Calculated properties

The (100) surface plane of indium antimonide (InSb) in P42/mnm (slab thickness = 11.9 Å) was studied in HSE06, where its calculated minimum direct band gap equals 1.030 eV. In experiments on bulk InSb (cubic, F-43m), the band gap is 0.18 eV (300 K).
intermetallic Pd5Pt7Al4 in Amm2 was studied in PET-OMat-S (machine-learned potential), where its bulk elastic modulus equals 187 GPa.